Within PBEsol, a (001) slab of monoclinic ordered Ge$_{0.5}$Si$_{0.5}$O$_{2}$ (P2$_{1}$/c) (7.0 Å film) is found to have a specific surface energy of 1.80 J/m².